PET-OMat-S (machine-learned potential) run on ordered PdGe₀.₅Si₀.₅ [Pmn2₁, #31] (remark: without LO-TO splitting) finished: ω_max(Γ) = 348 cm-1
PBE+D3(BJ) run on As4SeS5 [Cm] finished: largest normal-mode wavenumber at the simulation cell's Brillouin-zone center = 338.4 cm-1, E_mix (ref. As₂Se₃ and As₂S₃, both C2/m) = -0.224 meV atom⁻¹